First-principles data

crystal & case & method & result \\
\hline
ligand-exchange intermediate for CuCl(g) + BH$_3$(g) → CuH(g) + BH$_2$Cl(g) & S = 0, new bonds formed and old bonds not yet broken & ωB97X-D3(BJ) & entropy at 298 K and 1 bar relative to the separated reactants -123.2 J/(mol K); Cu-B distance (additional bond between the two reactants) 2.23 Å; Cu-B Mayer bond order (additional bond between the two reactants) 0.28; total Hirshfeld charge on the first reactant's atoms 0.31 e \\
reactant complex of the gas-phase oxygen transfer RhCl(CO)2 + N2O → RhOCl(CO)2 + N2 & S = 0 & ωB97X-D3(BJ) & entropy at 298 K and 1 bar relative to the separated reactants -145.7 J/(mol K); Rh-N distance (additional bond between the two reactants) 2.12 Å; Rh-N Mayer bond order (additional bond between the two reactants) 0.22; total Hirshfeld charge on the first reactant's atoms -0.14 e \\